DFT results

| Compound | Symmetry | Case | Method | me* [m0] |
|---|---|---|---|---|
| paraelectric lithium metaniobate | - | at 12 GPa | GGA-PBEsol | 0.60 |
| Al6InN7 | #166 | at 6 GPa | BLYP | 0.73 |
| InGa2AlO6 | R3 | - | GGA-PBE | 0.24 |
| Sn3Ge3N8 | #6 | -1.5% biaxial strain in the (001) plane | GGA-PBEsol | 0.17 |